DFT results

DFT-r2SCAN run on hafnium niobium carbide Hf3NbC4 (P63/mmc) finished: density ρ = 11.56 g/cm³, energy above the lowest-energy combination of other phases = 63 meV atom⁻¹, energy of cohesion = 7.92 eV/atom, D(EF) = 0.21 per eV per atom
HSEsol run on magnesium zinc telluride MgZn2Te3 (Cc) finished: volume = 29.6 Å³ per atom
DFT-HSE06 run on rubidium thorium tin phosphide RbThSnP3 (Cmcm) finished: calculated Eg^dir = 1.08 eV, calculated Eg^SOC = 1.07 eV
DFT-r2SCAN run on Li-Ni-Sn compound LiNi5Sn3 (P63/mcm), (10-10) slab, no spin finished: surface energy σ = 0.98 J/m²
DD-r2SCANH with spin-orbit coupling run on lead rhodium tantalum oxide Pb2RhTaO6 (Fm-3m) finished: difference between the lowest direct and fundamental band gaps (E_dir − Eg) in DD-r2SCANH = 0.00 eV
r2SCAN+U+rVV10 run on barium lanthanum nickel oxide BaLa2NiO5 (P-421m) finished: mean surface energy of the equilibrium morphology = 0.61 J/m², largest {hkl} Wulff area fraction = 61 %, equilibrium morphology flatness = 2.98, crystal elongation from the Wulff construction = 1, ECS sphericity = 0.72, formation energy at a particle size of 5 nm = -2.883 eV/atom
the study of a defect in HSE06 (with r2SCAN+rVV10's lattice and size correction) run on π-GeS (P213), N on S's site finished: donor level below the CBM (HSE06) = 1.50 eV, acceptor transition level of the defect above the valence band maximum (HSE06) = 0.55 eV, deepest defect transition level measured from the nearer of the VBM and CBM (HSE06) = 0.55 eV
DFT-r2SCAN run on SiC (P42/mnm) finished: interband spacing to the next-higher band at the electron band edge = 3.18 eV, minimum VB1–VB2 splitting over states near the VBM = 0.00 eV, minimum eigenvalue of the hole effective-mass tensor = 0.47 m₀, hole effective mass in the heaviest direction = 1.75 m₀, energy separation between the VBM and the opposite-spin valence band edge = 0.00 eV, energy separation to the next band at the valence band maximum = 0.35 eV; vs measured: SiC (phase not stated): hole mass 1 m_e
DFT-HSE06 run on CaB3N (P4/mbm) finished: calculated Eg^dir = 0.50 eV
DFT-r2SCAN run on zirconium nickel arsenide ZrNiAs (Pnma) finished: magnetic moment = 0.00 μB/atom
DFT-r2SCAN run on Zr3ON (R-3), (10-14) slab finished: surface energy σ = 1.97 J/m²
DFT-r2SCAN run on RbSr2Mo2O8(OH)·H2O (Cm) finished: density ρ = 3.55 g/cm³, energy above the lowest-energy combination of other phases = 43 meV atom⁻¹, energy of cohesion = 5.07 eV/atom
DFT-r2SCAN run on titanium osmium iridium germanide Ti2OsIr2Ge2 (R3m) finished: K0 = 223 GPa
DD-RSH-CAM with spin-orbit coupling run on Hg3Te2Br2 (I213) finished: calculated bandgap difference (lowest direct − fundamental, DD-RSH-CAM) = 0.00 eV
r2SCAN+rVV10 run on hafnium tantalum indium selenide Hf4Ta12InSe7 (P4mm), (001) slab finished: surface energy σ = 0.34 J/m²
the study of doping limits (r2SCAN+rVV10, against HSE06's band edges) run on barium zinc arsenide BaZn2As2 (P-3m1) finished: n-type Fermi-level pinning position below the conduction band edge = -0.16 eV, p-type doping limit relative to the valence band maximum = -0.73 eV